First-principles data

Compound; Symmetry; System; Theory; Remark; Result
gaseous [BH2(OH)]2; -; -; PBE0-D3(BJ); -; "B-H distance (centre to ligand) 1.200 Å; B-O distance (centre to ligand) 1.555 Å; intrinsic atomic orbital charge on the central B 0.09 e; Bader charge on the central B 2.06 e; distance between the two central atoms 2.187 Å"
gaseous TiCl(OMe)3⁺; -; doublet, cation of: chlorotrimethoxotitanium; ωB97X-D3(BJ); -; "lowest Hirshfeld spin population on one methoxo ligand 0.03; highest Hirshfeld spin population on one methoxo ligand 0.96"
W(110) with a terrace F coverage of 0.9 nm⁻²; -; etch step *WOF3 + *F → WOF4(g) (the W is an adatom, and takes F from the terrace), periodic surface cell, 1.13 nm² in area; rev-vdW-DF2//r2SCAN+rVV10; "not checked against measurements; a higher saddle may lie on the way"; "activation barrier 0.83 eV; reverse barrier (from the adsorbed products) 0.17 eV; overall barrier (largest rise from any state to a later one, desorption included) 3.47 eV"
alpha-cristobalite SiO2 (101) surface, single silanol coverage 4.9 /nm²; -; reaction O-H* + SiMe3(NMe2) + MeNH2 → O-SiMe3* + HNMe2 + MeNH2 (first ligand exchange), slab model with a 1.63 nm² lateral cell; RPBE//r2SCAN+rVV10; "r2SCAN+rVV10 missed its lab check on barriers; a higher saddle may lie on the way; a lower path may exist"; "activation barrier (from the adsorbed state) 1.26 eV; transition-state energy (relative to the separated reactants) 1.02 eV; reverse barrier (from the adsorbed products) 1.40 eV"
bixbyite In2O3; Ia-3, #206; defect pair of C incorporated on the O sublattice and C incorporated on the O sublattice, charge +2, atom: In with 4 O at 2.10 to 2.15 Å and 2 C at 2.27 Å, 2.3 Å from the defect; HSE06 ΔSCF on r2SCAN geometries; such values missed their lab check, which had only other elements; "core-level In 3d binding-energy shift (relative to the same site in the perfect crystal) 1.12 eV; core-level In 3d binding-energy shift (relative to the mean over In's sites in the perfect crystal) 1.14 eV"
bare Rh(111); -; Se atom (bonded to 3 Rh of the surface) of reacted H2Se (split into Se (on Rh) and 2 × H (on Rh)), coverage 1.01 per nm²; r2SCAN+rVV10; other products may be lower; "shortest bond length Se-Rh (to the surface) 2.36 Å; longest bond length Se-Rh (to the surface) 2.39 Å; height above the adsorbate-free surface's top heavy atom 1.9 Å"
clean ruthenium (0001) surface; -; "reaction CoCp(CO)2 → Co(C5H5)(CO)* + CO* (CoCp(CO)2 = dicarbonyl(cyclopentadienyl)cobalt) at a full inhibitor layer of bis(dimethylamino)dimethylsilane (bound by SiMe2(NMe2)2 → SiC6H17N2* + ½ H2; 1.9 per nm²), less one molecule per cell,, 1.57 nm² of surface per supercell"; r2SCAN+rVV10; not checked against measurements; reaction energy (from the separated reactants to the adsorbed products) -3.86 eV
(0001) Al0.25Ga0.75N capped with Al2O3; -; "N atom (bonded to 4 Ga at 1.93 to 1.95 Å; 1.5 Å into the Al0.25Ga0.75N from the interface at the Ga face (0001) of Al0.25Ga0.75N) in a stack"; r2SCAN ΔSCF on HSE06 geometries; "atoms' shifts narrowly missed their lab check; one small model of the interface; the glass has partly ordered"; core-level N 1s binding-energy shift (relative to the mean line inside the Al0.25Ga0.75N) 0.13 eV
O on B's site beside a vacancy of N in free-standing monolayer h-BN; -; -; hybrid DFT (HSE06); a charge is only barely stable; "most stable charge with Fermi level in mid gap 0.00 e; highest stable charge 1 e; lowest stable charge -1 e"
short-circuited metal-ferroelectric-metal capacitor of P4mm BaTiO3(001) with RuO2-terminated SrRuO3(001) as the metal; -; 17 cation planes thick, ending in BaO, cubic perovskite SrRuO3 strained to fit the film, abrupt single-domain model, with Sr in place of all the outermost cations at its top interface, at the bottom electrode; LDA on r2SCAN+rVV10 geometries; "the same calculation in r2SCAN+rVV10 missed its lab check; sensitive to spin; a band edge may be pinned at the Fermi level; includes any change in the interface's bonding"; change in the electron barrier on polarization switching (pointing away from the electrode minus toward it) 0.66 eV
Chevrel-phase YMo6S8; -; structure optimized with r2SCAN; hybrid DFT (HSE06); -; "ballistic conductance per area (across the (0001) plane) 0.251 ×10¹⁵ S/m²; ballistic conductance per area (across the (10-10) plane) 0.0926 ×10¹⁵ S/m²; ballistic conductance per area (across the (11-20) plane) 0.0927 ×10¹⁵ S/m²; ballistic conductance per area (across the (10-11) plane) 0.164 ×10¹⁵ S/m²"
4H-SiC(0001) surface with each topmost Si atom capped by one H atom; -; "surface Si atom (bonded to 3 C, and to O of the adsorbate; level with the adsorbate-free surface's top heavy atom) beside reacted H2O2 (split into OH (with H from the slab, on Si) and H2O (with no bond to the surface)), surface coverage 1.02 nm⁻²"; r2SCAN ΔSCF on r2SCAN+rVV10 geometries; other products may be lower; "core-level Si 2p3/2 binding energy (from the vacuum level of the adsorbate-free surface, calibrated to one measured line) 105.91 eV; core-level Si 2p3/2 binding-energy shift (relative to the substrate's own line) 0.28 eV; initial-state part of the Si 2p3/2 shift (relative to the substrate's own line) -0.12 eV; final-state (screening) part of the Si 2p3/2 shift (relative to the substrate's own line) 0.40 eV"
gaseous Pd(O2CH)⁺; -; singlet, cation of: (formato)palladium; ωB97X-D3(BJ); -; "zero-point energy 0.636 eV; lowest harmonic wavenumber 320 cm-1; highest harmonic wavenumber 3181 cm-1"
surface reaction TiBr4* + AlH2* → AlH2Br* + TiBr3* on the Al-terminated γ-TiAl(110) surface; -; -; RPBE//rev-vdW-DF2; -; activation barrier from the separately adsorbed reactants 0.31 eV
amorphous phase of In-Ga-Zn-O with 1:3:6 cation stoichiometry; -; "O atom (neighbours Zn at 1.89 Å (which has 2 O), Zn at 1.97 Å (4 O), Zn at 1.99 Å (4 O), Zn at 2.03 Å (4 O); 3.07 Å from the defect) at an O vacancy holding one H (charge 0; as H on metal; the missing O was bonded to 1 Ga and 3 Zn; nearest metals Zn at 1.8 Å, Ga at 1.9 Å, Zn at 2.2 Å, Zn at 2.7 Å and Zn at 3.5 Å)"; HSE06 on r2SCAN geometries; "a learned potential made the glass; it may ionize in a larger cell; this form is never the stable one in HSE06"; "net s spin on the atom (in its PAW sphere) 0.006 electrons; net p spin on the atom (in its PAW sphere) 0.049 electrons"
2H-MoS2; P6_3/mmc, #194; Br incorporated on the S sublattice; r2SCAN+rVV10 with HSE06 band edges; "a charge may not be stable; this method missed its lab check"; lowest stable charge -1 e
HfZrO4; Pc, #7; O vacancy, on the O sublattice with 2 Hf and 2 Zr neighbours, average bond length 2.19 Å, total magnetization 1 μB for q = -1 and 0 μB for q = -2; HISS + one-dimensional multiphonon theory with HSE06 coupling; such values missed their lab check badly, and real capture can be far faster; direct multiphonon capture cross-section at 300 K (electron capture at charge -1) 8.1e-17 cm²
polar o-ZrO2 with 12.5% of the cations replaced by La, placed by filling adjacent cation planes normal to its b axis in turn, and 3.12% of the O sites vacant for compensation; -; fully relaxed Zr28La4O62 supercell; DFT-LDA; linear only in small fields; "mean static permittivity (at fixed strain) 31.4; static permittivity along the long axis a (at fixed strain) 25.5; static permittivity along b (at fixed strain) 27.2; static permittivity along the polar axis c (at fixed strain) 41.6"
product adduct in the gas-phase ligand-exchange reaction of WO2Cl2 with Zn(C2H5)2 to give WO2(C2H5)Cl and Zn(C2H5)Cl; -; 2S+1 = 1; ωB97X-D3(BJ); -; "entropy at 298 K and 1 bar relative to the separated reactants -175.3 J/(mol K); O-Zn distance (additional bond between the two reactants) 2.03 Å; O-Zn Mayer bond order (additional bond between the two reactants) 0.40; total Hirshfeld charge on the first reactant's atoms -0.28 e"
the reaction SiI3N(C(CH3)(NCH3))(CH3)* → SiI2N(C(CH3)(NCH3))(CH3)* + I* on Si-terminated IrSi(011) (axes b < a < c); -; -; harmonic transition-state theory on rev-vdW-DF2; "this method missed its lab check on barriers; a lower, chelated state may have been missed"; "log10 of the forward rate constant in s⁻¹ (200 °C) 12.1; log10 of the forward rate constant in s⁻¹ (300 °C) 12.1; log10 of the forward rate constant in s⁻¹ (400 °C) 12.2"
rearranged fluorine-terminated β-Ga2O3(010) slab (terminal and bridging F) after HF adsorption at 2.9 molecules nm⁻²; -; periodic surface cell, 1.37 nm² in area; r2SCAN+rVV10; a rebuilt layer, which a real surface needn't reach; shift of the vacuum level from the unmodified surface (against the potential deep in the slab) -1.12 eV
TiC; Fm-3m, #225; -; DFT (r2SCAN); -; "mean Bader charge of Ti 1.79 e; mean Bader charge of C -1.79 e"
amorphous Ga-Zn-O with Ga:Zn = 1:2; -; "Ga atom (neighbours O at 1.79, 1.81 and 1.83 Å; nearest metal Zn at 3.04 Å; 1.88 Å from the defect) at an O vacancy (charge +1; the missing O was bonded to 1 Ga and 2 Zn; nearest metals Zn at 1.7 Å, Ga at 1.9 Å, Zn at 2.5 Å, Zn at 3.4 Å and Zn at 3.4 Å)"; LAK on r2SCAN geometries; "a learned potential made the glass; this form is never the stable one in HSE06"; "net s spin on the atom (in its PAW sphere) 0.027 electrons; net p spin on the atom (in its PAW sphere) 0.062 electrons; net d spin on the atom (in its PAW sphere) 0.012 electrons"
SiCl3CH3 on Co/Si-terminated CoSi(100); -; -; detailed balance with unit sticking on rev-vdW-DF2; "this method missed its lab check on binding energies; an adsorbed state has a lower form, perhaps behind a barrier"; "log10 of the desorption rate constant in s⁻¹ (200 °C) 9.8; log10 of the desorption rate constant in s⁻¹ (300 °C) 10.9; log10 of the desorption rate constant in s⁻¹ (400 °C) 11.6"